We ran PBEsol on the neutral V$_{\mathrm{K}}$ defect (6-fold site) in rhombohedral potassium hexachlorocadmate in R-3c, no. 167 (relative to the pure elements, supercell of 44 atoms) (remark: doubtful) and found that its defect formation energy is 4.91 eV.
We ran N12 on monoclinic Hg$_{2}$ZnTe$_{3}$(010) surface in Cc, no. 9 (film 6.8 angstroms in thickness) and found that its ionization potential (IP) is 4.75 eV.
When Bi substituting for S (next to 3 Pt) in Sn2PtS2Se4 in P3m1 (1 in 8) is calculated with LDA (remark: doubtful: it includes the strain energy of another functional's geometry), the substitution energy is 0.42 eV.
When cubic SiSn(001) surface in I2$_{1}$3, no. 199 (H-terminated 10.7 Å slab) is calculated with r²SCAN+SOC (remark: doubtful: it includes the strain energy of another functional's geometry), the γ (relative to bulk and molecular H$_{2}$) is 0.004 J/m^2.